DFT results

PtSb2Te5 (No. 166); r2SCAN+rVV10; bulk elastic modulus: 36 GPa
NiPtO4 (nickel platinum oxide) (No. 65); r2SCAN+U; bulk elastic modulus: 181 GPa
CaAl2C2 (calcium aluminum carbide) (No. 62); r²SCAN; bulk elastic modulus: 136 GPa
Ca2Y3N4 (calcium yttrium nitride) (No. 166); GGA-PBEsol; bulk elastic modulus: 79 GPa
intermetallic Li16Cu5Al11 (No. 216); r²SCAN; bulk elastic modulus: 55 GPa
Nb3CAs (No. 63); GGA-PBEsol; bulk elastic modulus: 215 GPa
Sn4O7 (tin oxide) (No. 84); r²SCAN; bulk elastic modulus: 133 GPa
BaZn2As2 (P-3m1); r²SCAN; bulk elastic modulus: 58 GPa
BaAg4Al (P-6m2); r²SCAN; bulk elastic modulus: 64 GPa
TlCu3In6SiTe13 (P1); r2SCAN+rVV10; bulk elastic modulus: 25 GPa
Al3Ti4Ta2NbO20 (Cm); r²SCAN; bulk elastic modulus: 213 GPa
CoNi3Be4 (Im-3m); r²SCAN; bulk elastic modulus: 205 GPa
intermetallic HoV6Sn6 (No. 191); r²SCAN; bulk elastic modulus: 129 GPa
LuBiCl6 (C2); r²SCAN; bulk elastic modulus: 9 GPa
TlGeS (No. 164); r2SCAN+rVV10; bulk elastic modulus: 28 GPa
Sr2Th5V8O32 (P-4); r²SCAN; bulk elastic modulus: 126 GPa